Task: estimate the r²SCAN result for a free-standing 2D crystal of vanadium tin sulfide VSnS4 (-1% biaxial strain in its plane).
Answer: WF 6.2 eV

Q: What does WC give for a free-standing 2D crystal of SnHfSe2Te2 (remark: doubtful)?
A: The WF is 5.5 eV.

Task: estimate the HSE03 result for a free-standing 2D crystal of MoSnS2Se2.
Answer: WF 5.9 eV

Task: estimate the WC result for a free-standing 2D crystal of ZrSeTe (remark: doubtful).
Answer: WF 4.9 eV